First-principles data

- HgP in R3̄m: HSE06 theoretical lowest direct bandgap 0.94 eV
- ordered Mg₀.₅Hg₀.₅Se in I4̄2d: r²SCAN+rVV10 net magnetic moment μ 0.0 μ_B/atom